DFT results

1. the intermediate in the aqueous cleavage of the Al-O bond of AlF2(H2O)-OAl(OH)2(H2O) (a cluster model of Al2O3) by HF, 3 further explicit waters, etchant at 1 mol/L, a path on which the metal first binds the new group; at this point: with the bond whole and a new group other than water on the metal: ωB97M-V/SMD//B3LYP-D4 Al-O Wiberg bond order (bond to the leaving group) 0.38, intrinsic atomic orbital charge on the central Al 1.52 e
2. the first transition state in the aqueous cleavage of the Al-O bond of AlCl2(H2O)-OAl(OH)2(H2O) (a cluster model of Al2O3) by HCl, 3 further explicit waters, etchant at 1 mol/L, its parts already together, a path on which the metal first binds the new group; at this point: Al-Cl forms and H transfer: ωB97M-V/SMD//B3LYP-D4 Al-O Wiberg bond order (bond to the leaving group) 0.45, intrinsic atomic orbital charge on the central Al 1.10 e, intrinsic atomic orbital charge on the leaving O -0.88 e, Al-Cl Wiberg bond order (forming bond) 0.50
3. saddle point for acidic hydrolysis of the Al-O bond in AlCl2(H2O)-OAl(OH)2(H2O), a cluster model of Al2O3, by H3O⁺ in water, 3 further explicit waters, etchant at 1 mol/L, hydrolysis; at this point: Al-O breaks: ωB97M-V/SMD//B3LYP-D4 Al-O Wiberg bond order (bond to the leaving group) 0.08, intrinsic atomic orbital charge on the central Al 1.23 e, intrinsic atomic orbital charge on the leaving O -0.90 e